{"compound": "4H-SiC", "system": "(O_i–H_i) defect complex, 4H polytype, charge 0, spin 1/2, about C1 symmetry, nucleus: C with 4 Si at 1.89 Å, 3.62 Å from the atom with the most spin", "method": "DD-PBE0 on HSE06 geometries", "remark": "this charge is never the stable one", "isotropic ¹³C hyperfine coupling a [MHz]": 31.7, "axial ¹³C hyperfine coupling b (A∥ = a + 2b) [MHz]": 0.17, "net spin on the atom (in its Voronoi cell) [electrons]": 0.005}
{"compound": "C", "space_group": "#227", "system": "N_i, charge 0, spin 1/2, about C2v symmetry, nucleus: C with 1 N at 1.38 Å and 3 C at 1.49 to 1.60 Å, 2.17 Å from the atom with the most spin, mean of 2 alike", "method": "r2SCAN on HSE06 geometries", "remark": "in a test radical the isotropic part was over 25% off the all-electron value", "isotropic ¹³C hyperfine coupling a [MHz]": 63.3, "axial ¹³C hyperfine coupling b (A∥ = a + 2b) [MHz]": 5.27}